r²SCAN gives N on O's site with added H near the interface of amorphous Al2O3 on amorphous InGa3Zn2O8 (0.2 Å into the amorphous InGa3Zn2O8 from interface 1) (remark: one site in one model; a metastable level in HSE06; the glass itself may hold the carrier; the passivant doesn't stay bonded at the defect; its depth differs with its charge; the same calculation in HSE06 missed its lab check) a thermodynamic transition level ε(+1/0) relative to the valence band maximum of amorphous InGa3Zn2O8 of 0.18 eV. HISS predicts that oxygen interstitial near the heterointerface of an amorphous HfO2 film on amorphous InGa3Zn2O8 (d = 0.1 Å from interface 2 (a-HfO2 side), Hf_1O_2 neighbour shell at q = +2, Hf_2In_1 at q = -2) (remark: one site in one model; not converged with the cell's size; the same calculation in HSE06 missed its lab check) has a thermodynamic transition level ε(0/-2) relative to the valence band maximum of amorphous InGa3Zn2O8 of 2.41 eV.